Within r2SCAN+D3(BJ), hafnium pentatelluride in Cmcm, orthorhombic is found to have a theoretical ε(lowest unoccupied) − ε(highest occupied) of 0.000 eV.
Within DFT (PBE), molybdenum mononitride in P6$_{3}$/mmc, hexagonal is found to have a unit cell dimension a of 2.857 Å, a c-axis lattice parameter of 11.40 Å, a volumetric mass density of 9.066 g cm⁻³, an average distance from each atom to its closest neighbor of 2.164 Å and a shortest interatomic distance d$_{min}$ of 2.147 Å. In experiments on MoN (hexagonal), the density is 9.2 g/cm³ (298 K).